formula	case	theory	remark	shortest Cl-Y bond length between adsorbate and surface [Å]	largest adsorption-induced change in Si-Cl bond length [Å]
SiCl4 adsorbed on bare bixbyite Y2O3(111)	coverage 0.52 per nm², intact	r2SCAN+rVV10	at best metastable, as a reacted form is lower in r2SCAN+rVV10	3.07	0.019